Simulation summary

Cu<sub>3</sub>NbTe<sub>2</sub>Se<sub>2</sub> (space group Cmm2) by r2SCAN and r2SCAN+rVV10 → largest linear electro-optic coefficient 1.78 pm/V, maximum electro-optic figure of merit n³r 44.2 pm/V, maximum electro-optic figure of merit n³r/ε (ε along the field) 4.91 pm/V
MgZn<sub>2</sub>WN<sub>4</sub> (space group I-42m) by DFT-r2SCAN → largest linear electro-optic coefficient 2.59 pm/V, maximum electro-optic figure of merit n³r 36.0 pm/V, maximum electro-optic figure of merit n³r/ε (ε along the field) 3.18 pm/V
orthorhombic barium metagermanate by DFT-r2SCAN → largest linear electro-optic coefficient 0.98 pm/V, maximum electro-optic figure of merit n³r 5.28 pm/V, maximum electro-optic figure of merit n³r/ε (ε along the field) 0.45 pm/V
stannite Cu2ZnGeS4 (space group I-42m) by DFT-r2SCAN → largest linear electro-optic coefficient 3.80 pm/V, maximum electro-optic figure of merit n³r 88.7 pm/V, maximum electro-optic figure of merit n³r/ε (ε along the field) 8.43 pm/V